Calculated properties

crystal & symmetry & case & functional & remark & result & measured \\
\hline
EuNiGe$_3$ & I4mm, No. 107 & - & rSCAN & doubtful: the average over energy may be far from the value at the Fermi level itself, and can even change the other way & density of states within about 0.2 eV of the Fermi level 0.547 states/eV per atom; spin polarisation near the Fermi level 41.11 % & - \\
Zr$_4$Si$_2$CN & P$\bar{3}$m1, No. 164 & - & DFT-PBEsol & - & density of states within about 0.2 eV of the Fermi level 0.360 states/eV per atom; shear modulus (Hill average) 101.8 GPa; Young's modulus (Hill average) 254.6 GPa; elastic constant C11 273.4 GPa; elastic constant C12 98.90 GPa; elastic constant C13 122.7 GPa & - \\
La$_2$Cu$_2$Zn & Immm, No. 71 & - & DFT-r2SCAN & - & density of states within about 0.2 eV of the Fermi level 0.733 states/eV per atom & - \\
W$_2$Si & P$\bar{3}$1m, No. 162 & - & DFT (LDA) & - & density of states within about 0.2 eV of the Fermi level 0.398 states/eV per atom & - \\
Li$_3$YBi$_2$ & P$\bar{3}$m1, No. 164 & - & PBEsol+SOC & - & density of states within about 0.2 eV of the Fermi level 0.139 states/eV per atom & - \\
Sc$_4$AgNi$_2$Cd & R$\bar{3}$m, No. 166 & - & BEEF-vdW & - & density of states within about 0.2 eV of the Fermi level 0.799 states/eV per atom & - \\
CO2 & Fm-3m & - & DFT-HSE06 & - & density of states within about 0.2 eV of the Fermi level 0.426 states/eV per atom; mean Fermi velocity 4.651 10⁵ m/s & - \\
IrCu & Pm$\bar{3}$m, No. 221 & - & r²SCAN+SOC & - & density of states within about 0.2 eV of the Fermi level 0.906 states/eV per atom; largest spin moment on one atom 0.709 μB; largest orbital moment on one atom, in size 0.162 μB & - \\
CoPtRu2Si5 & P3m1 & - & r²SCAN+rVV10 & - & density of states within about 0.2 eV of the Fermi level 0.412 states/eV per atom & - \\
UAsSe & I4/mmm, No. 139 & - & LDA (VWN) & - & density of states within about 0.2 eV of the Fermi level 2.041 states/eV per atom; spin polarisation near the Fermi level 78.59 %; largest spin moment on one atom 1.893 μB & UAsSe (ZrSiS type, P4/nmm): ordered moment = 1.5 μB (for U) \\
Ir7Al3 & C2/m & +2% biaxial strain in the (010) plane, other dimensions held & DFT-r2SCAN & - & density of states within about 0.2 eV of the Fermi level 0.533 states/eV per atom; energy relative to the unstrained cell 21.01 meV/atom; mean in-plane stress, positive in tension 11.46 GPa & - \\
NbPt$_2$ & Immm, No. 71 & - & DFT-HSE06 & - & density of states within about 0.2 eV of the Fermi level 0.412 states/eV per atom; mean Fermi velocity 7.987 10⁵ m/s; shear modulus (Hill average) 123.0 GPa; Young's modulus (Hill average) 320.7 GPa; Poisson's ratio (Hill average) 0.304; longitudinal speed of sound in a polycrystal 5.051 km/s & - \\
Ag$_2$CuAl$_2$ & I4/mmm, No. 139 & in the Ag$_2$CuIn$_2$ lattice & DFT-HSE06 & - & density of states within about 0.2 eV of the Fermi level 0.300 states/eV per atom & - \\
HgAsN & P3m1, No. 156 & - & DFT-PBEsol & - & density of states within about 0.2 eV of the Fermi level 0.212 states/eV per atom; mean Fermi velocity 3.875 10⁵ m/s & - \\
TaCu & Pm$\bar{3}$m, No. 221 & - & AM05 & - & density of states within about 0.2 eV of the Fermi level 0.477 states/eV per atom; mean Fermi velocity 3.371 10⁵ m/s & - \\
C15 TaV$_2$ & Fd$\bar{3}$m, No. 227 & - & DFT-r2SCAN & - & density of states within about 0.2 eV of the Fermi level 1.494 states/eV per atom & - \\